First-principles data

compound  symmetry  method  result  observed
In$_{4}$Zr  Cmmm  r2SCAN meta-GGA  mass density 7.86 g cm⁻³; cohesion energy 3.24 eV per atom; total density of states (TDOS) at E$_{F}$ 0.57 per eV per atom  -
La$_{2}$CaP$_{2}$  I4/mmm  r2SCAN meta-GGA  mass density 4.00 g cm⁻³; energy relative to the most stable decomposition products 39 meV atom⁻¹; cohesion energy 4.76 eV per atom; total density of states (TDOS) at E$_{F}$ 0.54 per eV per atom  -
Sr2VO3Cl  P4/nmm  r2SCAN meta-GGA  mass density 4.67 g cm⁻³; energy relative to the most stable decomposition products -5 meV atom⁻¹; cohesion energy 5.50 eV per atom; total density of states (TDOS) at E$_{F}$ 0.36 per eV per atom  -
Ag$_{3}$NaI$_{4}$  P$\bar{4}$3m  r2SCAN+rVV10  mass density 4.86 g cm⁻³; energy relative to the most stable decomposition products 56 meV atom⁻¹; cohesion energy 2.57 eV per atom  -
Bi$_{2}$Ca$_{2}$TeCl$_{5}$  P$\bar{3}$m1  r2SCAN+rVV10  mass density 4.43 g cm⁻³; cohesion energy 3.73 eV per atom  -
PbZrS3  Pnma  GGA-PBE  mass density 5.20 g cm⁻³; energy relative to the most stable decomposition products 2 meV atom⁻¹; cohesion energy 4.82 eV per atom  -
NiAlB$_{2}$O$_{6}$  P$\bar{1}$  r2SCAN+U  mass density 4.14 g cm⁻³  -
Be$_{3}$Ti  R$\bar{3}$m  GGA-PBE  mass density 3.04 g cm⁻³; energy relative to the most stable decomposition products -4 meV atom⁻¹; cohesion energy 4.32 eV per atom; total density of states (TDOS) at E$_{F}$ 0.42 per eV per atom  density 3.008 g/cm³ (X-ray density)
CrAgS$_{2}$  Fd$\bar{3}$m  r2SCAN meta-GGA  mass density 5.38 g cm⁻³; energy relative to the most stable decomposition products 87 meV atom⁻¹; cohesion energy 3.72 eV per atom  -
BiCaK  P4/nmm  optB86b-vdW  mass density 4.02 g cm⁻³; energy relative to the most stable decomposition products -47 meV atom⁻¹  -
angelellite (Fe$_{4}$O$_{11}$As$_{2}$)  P$\bar{1}$  r2SCAN+U  mass density 4.78 g cm⁻³; energy relative to the most stable decomposition products -1 meV atom⁻¹  density 4.862 g/cm³ (angelellite, X-ray density from cell)
Hf$_{3}$Lu$_{4}$O$_{12}$  R3  r2SCAN meta-GGA  mass density 9.99 g cm⁻³; energy relative to the most stable decomposition products 23 meV atom⁻¹; cohesion energy 7.54 eV per atom  -
MgY$_{2}$B$_{4}$O$_{10}$  P2$_{1}$/c  r2SCAN meta-GGA  mass density 4.38 g cm⁻³; energy relative to the most stable decomposition products 3 meV atom⁻¹; cohesion energy 6.84 eV per atom  -
CrO$_{2}$H  Pmn2$_{1}$  GGA-PBEsol  mass density 4.68 g cm⁻³  CrO2H (bracewellite, Pnma): density 4.286 g/cm³ (X-ray density)
double perovskite NiSr$_{2}$TeO$_{6}$  C2/m  r2SCAN meta-GGA  mass density 6.15 g cm⁻³; energy relative to the most stable decomposition products -35 meV atom⁻¹; cohesion energy 4.89 eV per atom  density 6.15 g/cm³ (monoclinic distorted perovskite, X-ray density, X-ray diffraction)
Mn$_{2}$Ba$_{5}$O$_{7}$  P$\bar{1}$  r2SCAN+U  mass density 5.84 g cm⁻³  -
GaPtLa  I4$_{1}$md  r2SCAN meta-GGA  mass density 9.52 g cm⁻³; total density of states (TDOS) at E$_{F}$ 0.70 per eV per atom  -
Na3Ni2O4I  P21/m  r2SCAN meta-GGA  mass density 4.36 g cm⁻³; energy relative to the most stable decomposition products 121 meV atom⁻¹; cohesion energy 3.81 eV per atom  -
OsHfSi  P$\bar{6}$2m  r2SCAN meta-GGA  mass density 14.08 g cm⁻³; energy relative to the most stable decomposition products 18 meV atom⁻¹; cohesion energy 7.27 eV per atom; total density of states (TDOS) at E$_{F}$ 0.40 per eV per atom  -
half-Heusler PbPdZr  -  GGA-PBE  mass density 9.88 g cm⁻³; energy relative to the most stable decomposition products -46 meV atom⁻¹; cohesion energy 4.80 eV per atom  -
Bi$_{2}$Rb$_{3}$Br$_{9}$  P1  r2SCAN+rVV10  mass density 4.58 g cm⁻³  Bi2Rb3Br9 (phase not stated): density 4.51 g/cm³ (single crystal)
Ru$_{2}$BaO$_{6}$  Amm2  r2SCAN meta-GGA  mass density 5.91 g cm⁻³; cohesion energy 5.11 eV per atom  -
Ba4Mn3O9  Imm2  r2SCAN+U  mass density 5.99 g cm⁻³; energy relative to the most stable decomposition products 16 meV atom⁻¹  -
TaLi$_{2}$RbO$_{4}$  Ama2  r2SCAN meta-GGA  mass density 4.82 g cm⁻³; energy relative to the most stable decomposition products 25 meV atom⁻¹; cohesion energy 5.49 eV per atom  -